DFT results

[r2SCAN+rVV10] HgThSe4 (space group C2/m): ΔEf = -1.1 eV/atom
[r2SCAN] Al3YO6 (space group C2/c): ΔEf = -3.4 eV/atom
[r2SCAN+U] VGa4O8 (space group C2/m): ΔEf = -2.2 eV/atom
[HSE06] rocksalt manganese(II) oxide: ΔEf = -1.9 eV/atom [experiment: formation enthalpy = -385.22 kJ/mol (manganosite, 298 K, calorimetry)]